Computed values

β-Si3N4 (P63/m, No. 176), substitutional iridium impurity at the silicon site, global-minimum configuration found for each charge state by HSE06 (remark: not checked against measurements) => relaxation volume for q = +1, EF at the VBM 5.7 Å^3, relaxation volume in charge state +1 with the Fermi level at the conduction band minimum 7.9 Å^3, rate of change of the formation energy with equibiaxial tensile strain in (001), charge +1, Fermi level at the top of the valence band -98 meV/%, dE_f/dε for uniaxial stress ∥ [100] (ε > 0 in tension, q = +1, EF = E_VBM, min. over orientations) -93 meV/%, maximum strain derivative of the defect formation energy over orientations, uniaxial tension along [100], charge state +1, Fermi level at the VBM 29 meV/%
pristine C54-TiSi2(001), MoCl5 adsorbed on a full inhibitor layer of butanethiol (bound by BuSH → C4H9S* + H*; 5.1 per nm²), 1.57 nm² supercell by rev-vdW-DF2//r2SCAN+rVV10 (remark: not checked against measurements; the adsorbed precursor is ionized, so this holds only at about one per cell; the slab has a lower form) => E_ads of the molecule (negative = bound) -1.28 eV
gaseous TiCl4(NMe3), name: tetrachloro(trimethylamine)titanium by binary-encounter-Bethe (BEB) theory on Hartree-Fock orbitals with an ωB97M-V threshold (remark: not checked against measurements; Hartree-Fock's electronic state may differ from DFT's) => total cross section for ionization by electron impact at 12 eV 0.453 Å², total cross section for ionization by electron impact at 15 eV 2.50 Å², total cross section for ionization by electron impact at 20 eV 8.30 Å², total cross section for ionization by electron impact at 30 eV 16.5 Å², total cross section for ionization by electron impact at 50 eV 23.5 Å², total cross section for ionization by electron impact at 70 eV 25.0 Å²
tetragonal BaTiO3, substitutional magnesium impurity at the barium site by HSE06 (remark: the perfect host is probably unstable at 0 K) => upper limit of the stable charge-state range 4 e, lowest stable charge state q 0.00 e